Calculated properties

r2SCAN+rVV10 gives a film of Hf₃Si₂(110) on Ba₃P₂O₈(0001) a shortest interfacial contact distance of 2.01 Å and an interface dipole potential of 3.90 eV.
r2SCAN+rVV10 predicts that a film of Zr₃Te(110) on SnO(001) has a shortest interfacial contact distance of 1.96 Å and an interface dipole potential of -0.67 eV.
r2SCAN+rVV10 predicts that a film of TaS₂(0001) on MgPSe₃(0001) has a shortest interfacial contact distance of 3.46 Å and an interface dipole potential of 0.17 eV.
r2SCAN+rVV10 predicts that a film of FeAl₆(001) on GeSb₂Te₄(0001) has a shortest interfacial contact distance of 2.62 Å and an interface dipole potential of -0.34 eV.
r2SCAN+rVV10 predicts that a film of TiAl(110) on RuP₂(101) has a shortest interfacial contact distance of 2.44 Å and an interface dipole potential of -0.75 eV.
r2SCAN+rVV10 predicts that a film of SrPd₂(100) on AgCuS(010) has a shortest interfacial contact distance of 2.39 Å and an interface dipole potential of -2.63 eV.
r2SCAN+rVV10 predicts that a film of Ir(110) on NaLuS₂(101̄4) has a shortest interfacial contact distance of 2.34 Å and an interface dipole potential of 1.42 eV.
r2SCAN+rVV10 gives a film of Ru₄Si₃(001) on LiF(100) a shortest interfacial contact distance of 2.52 Å and an interface dipole potential of 1.10 eV.
r2SCAN+rVV10 predicts that I4/mmm In(101) on P3221 CaIr2P2(0001) has a shortest interfacial contact distance of 2.70 Å and an interface dipole potential of -0.27 eV.
r2SCAN+rVV10 gives Im-3m W(111) on Fdd2 Sr3As4(010) a shortest interfacial contact distance of 2.53 Å and an interface dipole potential of 1.09 eV.
r2SCAN+rVV10 predicts that Fm-3m TaC(100) on I4/mmm Ba2SnO4(001) has a shortest interfacial contact distance of 1.85 Å and an interface dipole potential of 2.36 eV.
r2SCAN+rVV10 predicts that P63/mmc Ti2AlN(0001) on Pnma GdAlO3(110) has a shortest interfacial contact distance of 1.96 Å and an interface dipole potential of 1.66 eV.
r2SCAN+rVV10 predicts that Pnma Nb2C(100) on I-42d CuPN2(110) has a shortest interfacial contact distance of 1.96 Å and an interface dipole potential of -1.79 eV.
r2SCAN+rVV10 predicts that a film of TaO₂(100) on MgO(100) has a shortest interfacial contact distance of 1.97 Å and an interface dipole potential of 1.45 eV.
r2SCAN+rVV10 gives a film of LaRh₂(100) on cubic C(100) a shortest interfacial contact distance of 1.91 Å.
r2SCAN+rVV10 predicts that a film of TaO₂(100) on CuRhO₂(112̄0) has a shortest interfacial contact distance of 1.81 Å and an interface dipole potential of 0.16 eV.
r2SCAN+rVV10 gives P4mm BaTiO3(100) on P-43m Cu3VSe4(100) a shortest interfacial contact distance of 1.97 Å.
r2SCAN+rVV10 predicts that Fd-3m ZrMo2(110) on P63mc AlN(11-20) has a shortest interfacial contact distance of 2.05 Å and an interface dipole potential of 0.09 eV.
r2SCAN+rVV10 predicts that a film of Ni₃P(110) on As₂Se₃(010) has a shortest interfacial contact distance of 2.31 Å and an interface dipole potential of 0.05 eV.
r2SCAN+rVV10 gives a film of rock-salt NbN(100) on zinc-blende BN(100) a shortest interfacial contact distance of 1.48 Å and an interface dipole potential of -1.74 eV.
r2SCAN+rVV10 predicts that a film of Ru(0001) on CaIn₂P₂(0001) has a shortest interfacial contact distance of 2.62 Å and an interface dipole potential of 0.51 eV.
r2SCAN+rVV10 predicts that a film of PdAs₂(100) on GaP(100) has a shortest interfacial contact distance of 2.27 Å.
r2SCAN+rVV10 predicts that a film of tetragonal GeO₂(110) on Sr₂In₂O₅(100) has a shortest interfacial contact distance of 1.80 Å.
r2SCAN+rVV10 gives Cmcm YGe(001) on P-4m2 Si3Ge(210) [diamond structure (310)] a shortest interfacial contact distance of 2.45 Å and an interface dipole potential of -1.33 eV.